Calculated properties

## KBaSeI (space group P4/mmm)
r2SCAN meta-GGA results
remark: doubtful
hole mass (harmonic mean over directions): 0.599 m_e

## Ba$_4$Te$_3$O (space group Pm$\bar{3}$m)
HSE06 hybrid DFT results
hole mass (harmonic mean over directions): 1.269 m_e

## Ba$_2$GeS$_2$Se$_2$ (space group P2$_1$/m)
r2SCAN meta-GGA results
hole mass (harmonic mean over directions): 0.728 m_e
highest zone-centre vibration of the computed cell: 397.4 cm⁻¹

## NaBTiO$_4$ (space group I$\bar{4}$)
TASK results
remark: doubtful
hole mass (harmonic mean over directions): 3.396 m_e

## IrPTe (space group Pca2$_1$)
optB88-vdW results
hole mass (harmonic mean over directions): 0.489 m_e

## InSc$_5$N$_6$ (space group P$\bar{3}$m1)
DFT-LDA results
remark: doubtful: the gap is so narrow that the bands may be inverted
hole mass (harmonic mean over directions): 0.384 m_e

## TiLuNO$_2$ (space group I2$_1$2$_1$2$_1$)
DFT (PBEsol) results
hole mass (harmonic mean over directions): 0.831 m_e

## P$_4$SeS (space group P$\bar{1}$)
rVV10 results
remark: doubtful: the gap is so narrow that the bands may be inverted
hole mass (harmonic mean over directions): 0.581 m_e

## Pb$_2$RbCsBr$_6$ (space group Pmn2$_1$)
r2SCAN meta-GGA results
hole mass (harmonic mean over directions): 1.514 m_e
highest zone-centre vibration of the computed cell: 149.7 cm⁻¹
energy of mixing from CsPbBr3 and RbPbBr3 in the Pnma structure: 0.234 meV/atom

## Zn$_2$BeSeTe$_2$ (space group P3m1)
DFT (PBEsol) results
hole mass (harmonic mean over directions): 0.238 m_e
shear modulus (Hill average): 29.50 GPa
Young's modulus (Hill average): 75.74 GPa
elastic constant C11: 101.8 GPa
elastic constant C12: 37.00 GPa

## KLi2P (space group R-3m)
TASK results
hole mass (harmonic mean over directions): 0.592 m_e

## CdZn3Se3Te (space group P3m1)
mBJ results
hole mass (harmonic mean over directions): 0.413 m_e